Simulation summary

HSE06 hybrid DFT predicts that interstitial O in hafnium oxide [Pca21] (global-minimum configuration found for each charge state) (remark: not checked against measurements) has an algebraically smallest eigenvalue of P_ij, the elastic dipole tensor, in the 0 charge state (positive if the crystal expands) of 1.3 eV, an intermediate eigenvalue of the elastic dipole tensor in charge state 0 (positive for lattice expansion) of 10.0 eV and a largest principal value of the elastic dipole tensor in charge state 0 (positive for lattice expansion) of 16.5 eV.